Calculated properties

RPBE gives substitutional Ni on Mo sites at the MoSi₂(110)/TiN(111) interface (tetragonal MoSi₂, Ti-terminated TiN) (0.71 nm² of interface per solute atom, surface cell ratio 4:9, relative rotation 0.1°, residual TiN strain 0.9% / 0.6%) (remark: not checked against measurements; an idealized interface, with no sites tried inside the TiN) a segregation energy at the most stable site, relative to a substitutional site in bulk MoSi₂ (negative = favorable segregation) of -2.02 eV.
PBEsol predicts that substitutional Mn on Si sites at the (114)[11̄0] symmetric tilt grain boundary of C11b-MoSi₂ (0.81 nm² per solute atom) (remark: not checked against measurements) has a segregation energy at the most stable site, relative to a substitutional site in bulk MoSi₂ (negative = favorable segregation) of -2.28 eV.